Calculated properties

Ga3Al3P2As4 in #156, Ga-site Si (site 1 of 3), 11.1% Si by PBEsol → lattice constant a 3.953 Å, lattice constant c 19.44 Å, mean distance from the doped site to its 4 nearest neighbours 2.353 Å, change in volume per atom -0.046 %
Ru3Ag in P4/mmm, (110) surface, 3.8 Å film by PBEsol → surface energy 2.6 J/m2
titanium hydride (TiH2), (110) thin film, about 8 Å thick by revPBE → density of states within about 0.2 eV of the Fermi level 0.513 states/eV per atom
scheelite hafnium germanate by PBEsol → calculated band gap 4.2 eV
InAl2P2As(1 0 0) in #44, 4.0 Å film by HSE06@PBE → calculated band gap 2.7 eV
Fe3NiB2(1 1 0) in #42, 7.2 Å film by LDA → density of states within about 0.2 eV of the Fermi level 0.753 states/eV per atom, spin polarisation near the Fermi level -32.03 %, largest spin moment on one atom 2.655 μB
InAl2N3, (11-20) thin film, about 10 Å thick (on the ordered crystal's own axes), with Y for the outermost In by r2SCAN → ionization potential 4.1 eV
sodium sulfate (Na2SO4) in #63, neutral vacant Na site (4-fold site), 28-atom cell by PBEsol → calculated widest gap near the Fermi level 5.226 eV, calculated gap between filled and empty levels 0.000 eV
Si9C in #160 by PET-MAD-S 1.6 (machine-learned potential) → shear modulus (Hill average) 60.82 GPa, Young's modulus (Hill average) 151.5 GPa, elastic constant C11 172.9 GPa, elastic constant C12 58.39 GPa, elastic constant C13 51.54 GPa, elastic constant C33 228.5 GPa
Ga2PSb in R3m by LDA → density of states within about 0.4 eV of the Fermi level 0.054 states/eV per atom
Fe in Im-3m, (110) surface, 13.6 Å film by EAM (force field) → surface energy 1.7 J/m2 [expt.: Fe (bcc, Im-3m): mean surface energy 2.1 J/m²]
Li2FCl in P3m1 by RPBE → calculated smallest direct gap 5.567 eV